Simulation summary

a Bi2Si3O9(0001) slab (P63/m, hexagonal) (terminated by Bi over 3 O) was studied in r²SCAN, where its specific surface energy equals 0.47 J m-2.
A missing O atom in TmMoO4F (C2/m, monoclinic) (lattice site 8j, frac. coords. 0.21 0.31 0.16, grown under conditions where the defect forms most readily) was studied in r²SCAN with HSE06 band edges (remark: further charges may be stable), where its ΔHf (EF = E_VBM + Eg/2) equals 0.12 eV.
Ti(i) diffusion in monoclinic HfO2 (net charge +4) was studied in r²SCAN (remark: this method missed its lab check), where its migration energy barrier in the [1 0 1] direction equals 2.39 eV.
Within r²SCAN, an YMnRuSi2(103) slab (I-4m2, tetragonal) (terminated by a half layer of Mn over Ru) is found to have an E_vac − EF of 3.80 eV.
Zn(i) diffusion in bixbyite In2O3 (Ia-3, cubic) (doubly positive) was studied in r²SCAN, where its three-dimensional migration energy equals 0.45 eV.
Within HSE, an AlVMoO7(100) slab (Pnma, orthorhombic) (terminated by O over MoO2, from the bulk band edges) is found to have an IP of 9.76 eV.
YBrF2 (R-3m, rhombohedral) was studied in r²SCAN+rVV10, where its distance to the convex hull equals 1 meV atom⁻¹, its cohesive energy (E_coh) equals 5.64 eV per atom and its calculated density equals 4.93 g/cm³.
Nd on the Sr site in double perovskite Sr2NdTaO6 was studied in r²SCAN with HSE06 band edges (remark: further charges may be stable; 4f levels left out), where its (+1/0) donor level above the valence band equals 4.91 eV and its donor ionization energy (+1/0) equals 0.36 eV.
a Na3AlH6(001) slab (P21/c, monoclinic) (terminated by H over 2 Na and, on the other side, terminated by H over H and NaAl) was studied in r²SCAN, where its averaged surface energy E_surf equals 0.42 J m-2, its occupied surface-state level above the bulk VBM equals 0.28 eV and its average isotropic surface stress (positive = tensile) equals 0.3 N/m.
A Co substitutional on Nd in TlNdS2 (R-3m, rhombohedral) (under the most favorable growth conditions for the defect) was studied in r²SCAN+rVV10 with HSE06 band edges (remark: further charges may be stable), where its ΔHf (EF = E_VBM + Eg/2) equals 0.95 eV.
Within r²SCAN+rVV10 with HSE06 band edges, a La substitutional on Hg in HgInAsSe (R3m, rhombohedral) (under the most favorable growth conditions for the defect) is found to have an energy of formation for net charge +1 with the electron chemical potential at the VBM of 1.25 eV and an energy of formation for net charge 0 with the electron chemical potential at the VBM of 1.45 eV.
Within r²SCAN, an In(001) slab (I4/mmm, tetragonal) (terminated by In over In) is found to have a specific surface energy of 0.35 J m-2. In the lab, In (I4/mmm) shows a mean surface energy of 0.6 J/m².
Si on B's site in BaSb2B2O7 (R32) (in the growth that favours it most) was studied in r²SCAN with HSE06 band edges, where its ΔHf (EF = E_VBM + Eg/2) equals 0.20 eV.
Within r²SCAN+rVV10, Zr2Te4O11Br2 (P-1, triclinic) is found to have an ionisation energy of the monolayer of 6.97 eV, a 1L electron affinity of 3.35 eV, a monolayer thickness t (top to bottom atomic plane) of 8.06 angstrom, a bulk layer spacing d of 8.25 angstrom and a d_min (interlayer, atom to atom) of 3.36 angstrom.
Within DD-RSH-CAM, a missing I atom in PbIBr (Pnma, orthorhombic) (remark: further charges may be stable) is found to have a (+1/-1) transition level above the valence band of 2.81 eV and a (+1/-1) transition level below the conduction band of 0.81 eV.
Within HSE, the (10-11) surface of Eu3As2S8 (R-3c) (ending in Eu over S, from the bulk band edges) is found to have an electron affinity χ of 3.41 eV.